First-principles data

Q: What does PBEsol give for hexagonal Al1 C1 Ti1 W1 (space group P-6m2, hexagonal) (-0.5% uniaxial strain along [1-100])?
A: The density of states within about 0.2 eV of the Fermi level is 0.538 states/eV per atom, the energy relative to the unstrained cell is 0.326 meV/atom and the uniaxial stress, positive in tension is -1.481 GPa.

Task: estimate the BEEF-vdW result for tetragonal Co3 Ru2 (space group P4/mmm, tetragonal).
Answer: density of states within about 0.2 eV of the Fermi level 1.359 states/eV per atom, spin polarisation near the Fermi level -23.16 % and largest spin moment on one atom 1.768 μB

Q: What does PBEsol give for orthorhombic Cu2 Nb1 (space group Immm, orthorhombic)?
A: The density of states within about 0.2 eV of the Fermi level is 0.461 states/eV per atom and the mean Fermi velocity is 4.558 10⁵ m/s.

Task: estimate the MS1 result for hexagonal Al1 Ti1 Zn1 (space group P6_3/mmc, hexagonal) (+2% uniaxial strain along [1-100], other dimensions held) (remark: doubtful).
Answer: density of states within about 0.2 eV of the Fermi level 0.486 states/eV per atom

Task: estimate the MS1 result for monoclinic Ge1 Pd1 Te4 (space group P2/m, monoclinic).
Answer: density of states within about 0.2 eV of the Fermi level 0.507 states/eV per atom

Task: estimate the r²SCAN result for Pd3Si4 (space group C2/m) (+1% biaxial strain in the (100) plane).
Answer: density of states within about 0.2 eV of the Fermi level 0.320 states/eV per atom, energy relative to the unstrained cell 2.370 meV/atom and mean in-plane stress, positive in tension 2.376 GPa

Q: What does PBEsol give for tetragonal Ga1 Mo1 Rh2 (space group I4/mmm, tetragonal)?
A: The density of states within about 0.2 eV of the Fermi level is 0.917 states/eV per atom and the mean Fermi velocity is 2.882 10⁵ m/s.

Task: estimate the WC result for cubic Nb3 Ru1 (space group Pm-3n, cubic) (+1% uniaxial strain along [111]).
Answer: density of states within about 0.2 eV of the Fermi level 0.733 states/eV per atom

Q: What does MS-B86bl give for tetragonal Ge1 Pt4 Si1 (space group P4/mmm, tetragonal)?
A: The density of states within about 0.2 eV of the Fermi level is 0.265 states/eV per atom.

Task: estimate the rev-vdW-DF2 result for alpha-Sn (space group Fd-3m) (+1.5% shear strain between [001] and [110]).
Answer: density of states within about 0.2 eV of the Fermi level 0.091 states/eV per atom, energy relative to the unstrained cell 0.479 meV/atom and shear stress 0.304 GPa

Task: estimate the mBEEF result for rhombohedral As2 Ga2 S3 Te3 (space group R3m, rhombohedral).
Answer: density of states within about 0.2 eV of the Fermi level 0.134 states/eV per atom

Task: estimate the PBEsol result for NbWGe2Si2 (space group C2/m) (-0.8% biaxial strain in the (001) plane).
Answer: density of states within about 0.2 eV of the Fermi level 0.266 states/eV per atom, energy relative to the unstrained cell 2.437 meV/atom and mean in-plane stress, positive in tension -3.218 GPa

Q: What does r²SCAN give for ZrIr2Au (space group P4/mmm)?
A: The density of states within about 0.2 eV of the Fermi level is 0.739 states/eV per atom, the mean Fermi velocity is 3.403 10⁵ m/s, the shear modulus (Hill average) is 117.9 GPa, the Young's modulus (Hill average) is 305.2 GPa, the elastic constant C11 is 362.8 GPa and the elastic constant C12 is 179.7 GPa.

Q: What does HSE06 give for Pd3S (space group Cmcm) (-1% biaxial strain in the (010) plane)?
A: The density of states within about 0.2 eV of the Fermi level is 0.192 states/eV per atom.

Q: What does HSE03 give for MoCo4Al5 (space group P4/mmm) (+1.2% biaxial strain in the (001) plane)?
A: The density of states within about 0.2 eV of the Fermi level is 0.346 states/eV per atom, the energy relative to the unstrained cell is 4.155 meV/atom and the mean in-plane stress, positive in tension is 4.589 GPa.

Q: What does rev-vdW-DF2 give for monoclinic Nb1 S5 Te1 W2 (space group Cm, monoclinic) (-1% biaxial strain in the (010) plane)?
A: The density of states within about 0.2 eV of the Fermi level is 0.396 states/eV per atom, the energy relative to the unstrained cell is 1.762 meV/atom and the mean in-plane stress, positive in tension is -1.287 GPa.